Calculated properties

In experiments on InSe (R3m), the formation enthalpy is -118 kJ/mol (rhombohedral, 298 K). HSE06+D3 gives InSe in R3m, no. 160 a formation energy of -0.6 eV per atom. r2SCAN meta-GGA gives CsAg2Te2 in P-1, no. 2 a formation energy of -0.5 eV per atom. r2SCAN+D4 gives YGaSe2 in R-3m, no. 166 a formation energy of -1.4 eV per atom. r2SCAN meta-GGA predicts that NaCu3Ga2Nb2O12 in Pn-3, no. 201 has a formation energy of -1.9 eV per atom. r2SCAN meta-GGA predicts that Ga33O47 in Pm has a formation energy of -2.0 eV per atom. r2SCAN+U+rVV10 gives Co(H2PO2)Cl·H2O in Pbca, no. 61 a formation energy of -1.2 eV per atom. r2SCAN meta-GGA predicts that NaLaZr2O6 in Pmc21, no. 26 has a formation energy of -3.5 eV per atom. r2SCAN+rVV10 gives Cs2WO4 in Pnma a formation energy of -2.4 eV per atom. r2SCAN+rVV10 predicts that LiMg2Hg2AlS6 in P1, no. 1 has a formation energy of -1.1 eV per atom. r2SCAN+D4 predicts that GeSb8Te in Cm, no. 8 has a formation energy of 0.0 eV per atom. HSE06 hybrid DFT predicts that Mg4ZnO5 in Cmc21, no. 36 has a formation energy of -2.5 eV per atom. r2SCAN meta-GGA gives Cr3SiTe3 in P63/m, no. 176 a formation energy of -0.2 eV per atom. r2SCAN meta-GGA predicts that In2SeS2 in Fddd, no. 70 has a formation energy of -0.7 eV per atom. r2SCAN meta-GGA predicts that TaCo2Ir in I4/mmm, no. 139 has a formation energy of -0.3 eV per atom. r2SCAN+rVV10 gives Mg5InAl9Te20 in I-4, no. 82 a formation energy of -0.7 eV per atom. r2SCAN meta-GGA predicts that Ti5Ni16 in P-6m2, no. 187 (treated as non-magnetic) has a formation energy of -0.4 eV per atom.